DFT results

r2SCAN ΔSCF on HSE06 geometries run on Al2O3 on In0.5Ga0.5As(110), mean line of the regular O atoms inside the amorphous Al2O3 in a stack (remark: one small model of the interface; the alloy is an ordered stand-in) finished: E_VBM(In0.5Ga0.5As) − ECL(O 1s), calibrated to one measured line = 532.46 eV
r2SCAN+rVV10 run on a-SiO2 with a surface OH coverage of 4.1 per nm², inhibitor layer of isopropanol (bound by iPrOH → C3H7O* + H*, opening a bond of the surface), 1.45 nm² cell (remark: this method missed its lab check on layers' densities and losses; one patch of a glass that a learned potential made; sensitive to the site; the slab has a lower form; this layer may not form) finished: reaction energy per added molecule from 0 to 0.7 per nm² = -1.43 eV
r2SCAN+rVV10 run on atomic O adsorbed on 4H-SiC(0001), with one OH on each top Si atom, coverage 1.02 per nm² (remark: an idealized termination; at best metastable, as a reacted form is lower in r2SCAN+rVV10) finished: shortest bond from adsorbed O to substrate O = 1.47 Å, minimum H-bond length, surface O-H···O (H···acceptor distance) = 1.53 Å
r2SCAN+rVV10 run on freestanding (010)-oriented nonpolar Pbcn HfO2 thin film with a thickness of 6 cation layers, indexed on a 4.9 × 5.7 × 5.2 Å cell, bare (remark: not checked against measurements) finished: mean interplanar spacing of cation planes 1 and 2 over both film surfaces, indexed from each surface inwards = 2.795 Å, mean interplanar spacing of cation planes 2 and 3 over both film surfaces, indexed from each surface inwards = 2.841 Å, mean interplanar spacing of cation planes 3 and 4 over both film surfaces, indexed from each surface inwards = 2.845 Å
r2SCAN+rVV10 run on 180° ferroelectric domain wall parallel to (110) in the polar orthorhombic (Pca2_1) phase of ZrO2, with the tetragonal pattern reversed and the polar layers in register finished: mean bond distance around Zr atoms in the domain interior = 2.160 Å, average bond length of Zr at the domain wall = 2.161 Å, average bond distance around Zr in the transition state of domain-wall migration = 2.188 Å
HSE06 on r2SCAN+rVV10 geometries run on zinc blende AlN with Zn on 4.17% of the cation sites and Hf on 4.17% of the cation sites, stress-free, one quasi-random Al44Zn2Hf2N48 cell (remark: not checked against measurements) finished: ΔE relative to wurtzite = 65.1 meV per formula unit
HISS + one-dimensional multiphonon theory with HSE06 coupling run on GaInO4Zn in #10, S substitutional on O (S_O), with its cations ordered, on the O site with 1 Ga + 3 In neighbours at a mean 2.15 Å, net spin 1 μB at charge +1 and 0 μB at charge 0, in a metastable form at charge +1 (remark: one charge is never the lowest (negative U); other routes probably dominate; such values missed their lab check badly, and real capture can be far faster) finished: direct MPE electron capture cross section at 300 K (initial charge +1) = 3.4e-23 cm²
HSE06 run on B-Ta2O5 in C2/c, F on O's site, on the 8f site with 2 Ta neighbours at a mean 1.92 Å, with the pure elements as reservoirs (remark: not checked against measurements) finished: formation energy with the Fermi level at midgap = -1.60 eV, most stable charge state with the Fermi level at midgap = 1 e, E_f(q = +1, EF = E_VBM) = -3.98 eV, E_f(q = 0, EF = E_VBM) = 0.55 eV
DD-RSH-CAM run on wurtzite GaN, Hg substitutional on Ga (Hg_Ga) (remark: a charge may not be stable; this method missed its lab check on levels) finished: emission bandwidth at 300 K for electron capture by a center of charge 0 = 0.42 eV
LDA run on In/F co-substituted anatase TiO2 with 2 In on the Ti sublattice and 2 F on the O sublattice per 8 f.u., lowest arrangement found, stress-free, space group P-421m, the ideal anatase cell's axes a ≤ b, single domain at 0 K and fixed strain (remark: the same calculation in r2SCAN+rVV10 missed its lab check) finished: large-signal εr (E ∥ b, ±1 MV/cm) = 40.3, change in polarization along b on applying 1 MV/cm = 3.48 μC/cm2, stored energy density U under an electric field of 1 MV/cm along b = 1.73 J/cm³
DD-RSH-CAM run on diamond cubic Si in Fd-3m, As on Si's site (remark: a less sure level; may be too deep; this method missed its lab check) finished: (+/0) donor level above the valence band = 1.04 eV, (+/0) donor level below the conduction band = 0.05 eV [measured: Si (Fd-3m): defect level below the conduction band 53 meV (for As, shallow donor), defect level below the conduction band 0.054 eV (for As, shallow donor)]
scalar-relativistic r2SCAN run on isolated neutral Li–Hf atom pair, lowest electronic state found, the interaction energy over the bare nuclei's repulsion (remark: not checked against measurements; lacks spin-orbit coupling, which matters here) finished: screening function at an interatomic distance of 0.7 Å = 0.0273, screening function at an interatomic distance of 0.8 Å = 0.0197, screening function at an interatomic distance of 0.9 Å = 0.0142, screening function at an interatomic distance of 1 Å = 0.0102, screening function at an interatomic distance of 1.1 Å = 0.00725, screening function at an interatomic distance of 1.2 Å = 0.00520
PBEsol on rescaled r2SCAN geometries run on Ti2N in P42/mnm, interstitial F, most stable site, F next to 6 Ti and 2 N, F taken from HF with release of H2 (remark: not checked against measurements) finished: heat of solution without zero-point correction = 0.30 eV, solution energy including r2SCAN zero-point energy = 0.24 eV
transition-state theory on optB88-vdW//r2SCAN+rVV10 run on pristine W(110), reaction Hf(NEtMe)4 → C12H31HfN4* + H* (by C-H scission; Hf(NEtMe)4 = tetrakis(ethylmethylamido)hafnium) at a full inhibitor layer of acetylacetone (enol) (bound by Hacac → C5H7O2* + ½ H2; 2.7 per nm²), less one molecule per cell,, 1.48 nm² cell, gas at 10 Pa (remark: not checked against measurements; an unconfirmed saddle; assumes that the H is carried off; other bonds change too; with estimated vibrations) finished: base-10 logarithm of the per-site net rate in s⁻¹ at 150 °C, assuming no competing reactions = -0.2, base-10 logarithm of the per-site net rate in s⁻¹ at 250 °C, assuming no competing reactions = -1.5, base-10 logarithm of the per-site net rate in s⁻¹ at 350 °C, assuming no competing reactions = -2.4
ωB97X-D3(BJ) run on the gas-phase ligand exchange Pt(acac)2 + SiH2Cl2 → Pt(acac)Cl + SiH2ClOC(CH3)(CHC(CH3)(O)), acac: acetylacetonate finished: entropy of the singlet transition state for step 1 of 2 relative to the separated reactants at 298 K and 1 bar = -165.7 J/(mol K), change in zero-point energy from the free reactants to the transition state of step 1 of 2 on the singlet surface = 1.2 kJ/mol
PBE0-D3(BJ)//ωB97X-D3(BJ) run on gas-phase electron-impact dissociative ionization e + MoCl(CO)5 → MoCl(CO)4⁺ + CO + 2e (remark: not checked against measurements; a ground state's spin is unsure) finished: thermodynamic energy threshold E_thr at 0 K = 9.21 eV